DFT results

germanium–yttrium neutral-atom pair in isolation, Φ = V/VC, with VC the bare-nucleus Coulomb repulsion, lowest electronic state found; scalar-relativistic r2SCAN (remark: not checked against measurements); interatomic screening function at 1.3 Å separation 0.00309; interatomic screening function at 1.4 Å separation 0.00217; interatomic screening function at 1.5 Å separation 0.00149; interatomic screening function at 1.6 Å separation 0.00100; interatomic screening function at 1.8 Å separation 0.000364; interatomic screening function at 2 Å separation 3.95e-07
4H-SiC (space group P63mc), Sn on C's site, on the 2b site with 4 Si neighbours at a mean 1.88 Å; DD-RSH-CAM (remark: a charge may not be stable); (3+/2+) CTL above the VBM 0.24 eV; (3+/2+) CTL below the CBM 3.10 eV